Within one-shot HSE06 on r2SCAN+rVV10 orbitals and geometries, a free-standing (110) film of 4 cation layers cut from tetragonal (P42/nmc) HfO2 (indexed on a 3.6 × 3.6 × 5.2 Å cell, in-plane lattice relaxed, with areas as cut, bare, held to its symmetry) (remark: not checked against measurements; keeps its phase only while its symmetry is held; the k-mesh can miss a band edge) is found to have a χ (bulk CBM, two-surface average) of 2.81 eV.